Crystal  Symmetry  System  Theory  Remark  Result
Cu3AsS2Se2  I-42m  random substitutional alloy  HSE06  -  E_c(k) − E_VBM at zone-boundary k = (0.5, 0.5, 0.5) 0.58 eV
Cr3RhN  Pm-3m  (100) surface, ending in CrRh over Cr2N  r²SCAN  -  work function 4.06 eV
Ni1−xCux (x = 0.508)  Fm-3m  random substitutional alloy  r²SCAN  -  heat of formation 0.04 eV per atom
K2SnS6H6  R-3  -  r2SCAN+rVV10  -  nearest-neighbour bond length d(H–S) 1.35 Å; nearest-neighbour bond length d(Sn–S) 2.55 Å; nearest-neighbour bond length d(K–S) 3.24 Å
Ti0.975Ce0.025O2  Pbca  random alloy  r²SCAN  -  volume 10.8 Å3/atom
SnCdAg2Se3S  Cm  Sn monovacancy, at the chemical potential limit most favorable to the defect  r2SCAN+rVV10 with HSE06 band edges  -  formation energy at the VBM for charge state +2 1.76 eV; formation energy at the VBM for charge state +1 2.03 eV; formation energy at the VBM for charge state 0 2.69 eV; formation energy at the VBM for charge state -1 3.79 eV; formation energy at the VBM for charge state -2 4.43 eV
La2MgTiO6  P21/c  La vacancy  HSE06  further charges may be stable  (3+/2+) CTL above the VBM 0.13 eV; (3+/2+) CTL below the CBM 4.81 eV; (2+/+) CTL above the VBM 0.84 eV; (2+/+) CTL below the CBM 4.10 eV; (+/3−) CTL above the VBM 1.22 eV; (+/3−) CTL below the CBM 3.72 eV
SnCuEr(20-21)  P6_3/mmc  top layer Sn, then Cu  r²SCAN  -  work function 4.42 eV